Computed values

With HSEsol, we obtain for CsLiCdO2 [P-1] a computed band-gap energy of 2.8 eV.
Calculations on the (010) surface plane of HfZr₃N₂ [No. 38] (slab thickness = 11.4 Å) with r²SCAN+SOC yield a computed band-gap energy of 0.0 eV.